Simulation summary

According to DD-RSH-CAM, Au at the Al position in Al1 N1 has a nearest-neighbor Au-N distance (charge state +2) of 2.03 Å, a Δr(Au) from the lattice site, q = +2 of 0.08 Å, a nearest-neighbor Au-N distance (charge state +1) of 2.13 Å, a Δr(Au) from the lattice site, q = +1 of 0.01 Å, a nearest-neighbor Au-N distance (charge state 0) of 2.12 Å and a Δr(Au) from the lattice site, q = 0 of 0.11 Å. At the ωB97M-V//r2SCAN+rVV10 level, atomic F adsorbed on amorphous SiO2 with 2.1 OSiMe3 and 2.1 OH per nm² (adsorbate loading of 0.69 per nm²) (remark: not checked against measurements; one small patch, and a learned potential made the glass; the surface is metastable, as it has a lower form; at best metastable, as a reacted form is lower in r2SCAN+rVV10; a bond of the surface opens) shows an adsorption energy (negative if bound) of -1.51 eV and an adsorption energy per half F2 molecule consumed, free F2 as reference of -0.70 eV.